Simulation summary

Calculations on amorphous Al54B25Si16Sr5 oxide with r2SCAN with HSE06's shift (remark: a learned potential made the glass) yield a calculated E_Tauc of 6.41 eV and a n(633 nm) of 1.593.

With r2SCAN with HSE06's shift, we obtain for amorphous Al53Si47 oxide (remark: a learned potential made the glass) a calculated E_Tauc of 6.35 eV and a n(633 nm) of 1.576.

Calculations on amorphous Ge43Se40S17 with r2SCAN with HSE06's shift (remark: a learned potential made the glass; this method failed a lab check: Tauc gap, between like materials) yield a calculated E_Tauc of 1.16 eV.

Calculations on melt-quenched amorphous Ge₀.₄₅As₀.₁₆Se₀.₃₉ with r2SCAN with HSE06's shift (remark: a learned potential made the glass; this method failed a lab check: Tauc gap, between like materials) yield a calculated E_Tauc of 0.594 eV.

Calculations on melt-quenched amorphous Hf₀.₇₁Si₀.₂₉O₂ with r2SCAN with HSE06's shift (remark: a learned potential made the glass) yield a calculated E_Tauc of 5.80 eV and a n(633 nm) of 1.914.

With r2SCAN with HSE06's shift, we obtain for melt-quenched amorphous AlSrOxNy (Al:Sr = 95:5, O:N = 67:33) (remark: a learned potential made the glass) a calculated E_Tauc of 4.39 eV and a n(633 nm) of 1.822.

Calculations on melt-quenched amorphous Ge₀.₃Sb₀.₂₅Te₀.₄₅ with r2SCAN with HSE06's shift (remark: a learned potential made the glass; this method failed a lab check: Tauc gap, between like materials) yield a calculated E_Tauc of 0.472 eV.

Calculations on melt-quenched amorphous Ta₀.₆₆Hf₀.₁₈Sr₀.₁₁Sc₀.₀₅O₂.₁₉₅ with r2SCAN with HSE06's shift (remark: a learned potential made the glass) yield a calculated E_Tauc of 4.81 eV and a n(633 nm) of 2.046.

With r2SCAN with HSE06's shift, we obtain for melt-quenched amorphous SiAlOxNy (Si:Al = 87:13, O:N = 56:44) (remark: a learned potential made the glass) a calculated E_Tauc of 5.42 eV and a n(633 nm) of 1.749.

With r2SCAN with HSE06's shift, we obtain for melt-quenched amorphous Si₀.₆₂Al₀.₃₈O₁.₈₁ (remark: a learned potential made the glass) a calculated E_Tauc of 6.59 eV and a n(633 nm) of 1.504.

With r2SCAN with HSE06's shift, we obtain for amorphous Ge50Ti50 oxide (remark: a learned potential made the glass) a calculated E_Tauc of 4.50 eV and a n(633 nm) of 1.990.

Calculations on amorphous Sn61Ga32Zn7 oxide with r2SCAN with HSE06's shift (remark: a learned potential made the glass) yield a calculated E_Tauc of 2.49 eV and a n(633 nm) of 2.030.

Calculations on melt-quenched amorphous Zr₀.₆La₀.₁₈Nb₀.₁₃Ta₀.₀₉O₂.₀₂ with r2SCAN with HSE06's shift (remark: a learned potential made the glass) yield a calculated E_Tauc of 4.64 eV and a n(633 nm) of 2.167.

With r2SCAN with HSE06's shift, we obtain for melt-quenched amorphous Al₀.₇₄Mg₀.₁₈Hf₀.₀₈O₁.₄₅ (remark: a learned potential made the glass) a calculated E_Tauc of 5.70 eV and a n(633 nm) of 1.716.

Calculations on melt-quenched amorphous Ge₀.₂₅Sb₀.₂₄Te₀.₂₃Se₀.₂₈ with r2SCAN with HSE06's shift (remark: a learned potential made the glass; this method failed a lab check: Tauc gap, between like materials) yield a calculated E_Tauc of 0.656 eV.

Calculations on melt-quenched amorphous LaZrOxNy (La:Zr = 84:16, O:N = 51:49) with r2SCAN with HSE06's shift (remark: a learned potential made the glass) yield a calculated E_Tauc of 2.60 eV and a n(633 nm) of 2.482.

Calculations on melt-quenched amorphous Si₀.₅₆Al₀.₂₃B₀.₂₁O₁.₇₈ with r2SCAN with HSE06's shift (remark: a learned potential made the glass) yield a calculated E_Tauc of 7.12 eV and a n(633 nm) of 1.487.

Calculations on amorphous Zn57Sn25W18 oxide with r2SCAN with HSE06's shift (remark: a learned potential made the glass) yield a calculated E_Tauc of 3.32 eV and a n(633 nm) of 2.017.

Calculations on amorphous Ge49In15Te36 with r2SCAN with HSE06's shift (remark: a learned potential made the glass; this method failed a lab check: Tauc gap, between like materials) yield a calculated E_Tauc of 0.351 eV.

Calculations on melt-quenched amorphous Si₀.₀₆As₀.₁₄Se₀.₅₉S₀.₂₁ with r2SCAN with HSE06's shift (remark: a learned potential made the glass; this method failed a lab check: Tauc gap, between like materials) yield a calculated E_Tauc of 1.74 eV.

Calculations on melt-quenched amorphous Ge₀.₅Si₀.₁₄Se₀.₃₆ with r2SCAN with HSE06's shift (remark: a learned potential made the glass; this method failed a lab check: Tauc gap, between like materials) yield a calculated E_Tauc of 0.743 eV.

Calculations on melt-quenched amorphous In₀.₅₅Zn₀.₂₈W₀.₁Ga₀.₀₇O₁.₅₁ with r2SCAN with HSE06's shift (remark: a learned potential made the glass) yield a calculated E_Tauc of 2.70 eV and a n(633 nm) of 2.088.

With r2SCAN with HSE06's shift, we obtain for melt-quenched amorphous In₀.₁₆As₀.₃₃Sb₀.₂₁Se₀.₃ (remark: a learned potential made the glass; this method failed a lab check: Tauc gap, between like materials) a calculated E_Tauc of 0.529 eV.

Calculations on amorphous Hf64Zr31Ta5 oxide with r2SCAN with HSE06's shift (remark: a learned potential made the glass) yield a calculated E_Tauc of 5.30 eV and a n(633 nm) of 2.126.

Calculations on amorphous Sb15Ge9S44Te32 with r2SCAN with HSE06's shift (remark: a learned potential made the glass; this method failed a lab check: Tauc gap, between like materials) yield a calculated E_Tauc of 0.994 eV.

Calculations on melt-quenched amorphous La₀.₇₂Ti₀.₁₉Y₀.₀₉O₁.₅₉₅ with r2SCAN with HSE06's shift (remark: a learned potential made the glass) yield a calculated E_Tauc of 4.71 eV and a n(633 nm) of 2.104.

With r2SCAN with HSE06's shift, we obtain for melt-quenched amorphous Ge₀.₁₂Sb₀.₁₈Te₀.₇ (remark: a learned potential made the glass; this method failed a lab check: Tauc gap, between like materials) a calculated E_Tauc of 0.523 eV.

Calculations on melt-quenched amorphous Zr₀.₆₈Hf₀.₁₆Y₀.₁₆O₁.₉₂ with r2SCAN with HSE06's shift (remark: a learned potential made the glass) yield a calculated E_Tauc of 5.22 eV and a n(633 nm) of 2.150.

Calculations on melt-quenched amorphous Ti₀.₄₆Nb₀.₃Ge₀.₂₄O₂.₁₅ with r2SCAN with HSE06's shift (remark: a learned potential made the glass) yield a calculated E_Tauc of 4.18 eV and a n(633 nm) of 2.137.

With r2SCAN with HSE06's shift, we obtain for melt-quenched amorphous AlHfSiOxNy (Al:Hf:Si = 60:28:12, O:N = 56:44) (remark: a learned potential made the glass) a calculated E_Tauc of 4.15 eV and a n(633 nm) of 2.046.

Calculations on melt-quenched amorphous As₀.₃₇Sb₀.₂₉Se₀.₂₈S₀.₀₆ with r2SCAN with HSE06's shift (remark: a learned potential made the glass; this method failed a lab check: Tauc gap, between like materials) yield a calculated E_Tauc of 0.867 eV.

Calculations on melt-quenched amorphous AlSrOxNy (Al:Sr = 68:32, O:N = 79:21) with r2SCAN with HSE06's shift (remark: a learned potential made the glass) yield a calculated E_Tauc of 4.26 eV and a n(633 nm) of 1.785.